Calculated properties

r²SCAN+rVV10 run on Ba3V2Se8 (R-3m) finished: calculated electronic band gap = 1.0 eV